Simulation summary

- Ni3PdO4 (space group R-3m): r2SCAN+U theoretical least direct gap 1.48 eV
- MnV2Te3 (space group P-3m1): r2SCAN theoretical band gap 0.77 eV